Calculated properties

fcc Ir Σ11 (113)[11̄0] symmetric tilt grain boundary containing Cl solute, 0.86 nm² per solute atom; DFT (r2SCAN) (remark: not checked against measurements); E_seg^FS (substitutional site in bulk Ir → most stable site on either fracture surface, negative = bound) -6.97 eV